| formula | system | method | mean bond length ⟨r⟩ of the stretching bonds [Å] | longitudinal Cartesian force constant between the bonded atoms [eV/Å²] | contribution of the assigned motion to the band [%] |
|---|---|---|---|---|---|
| α-cristobalite SiO2(101) with 4.9 single silanols per nm² | band of the Si-O stretch of OH bonded to Si (mixed with the bend of OH bonded to Si; motion of the slab's own bonds; the higher in wavenumber of 2 such; 2 modes per cell) at the reacting site before the step O-H* + Hf(MeCp)2Me(OMe) → O-Hf(MeCp)2Me* + MeOH, 1.6 nm² cell | r2SCAN+rVV10 | 1.629 | 26.5 | 49 |